{"formula": "Y2RhPd", "sg": "P4/mmm", "case": "Ni substituting for Pd, 1 in 8", "xc": "HSE06", "density of states within about 0.4 eV of the Fermi energy [states/eV per atom]": 0.469}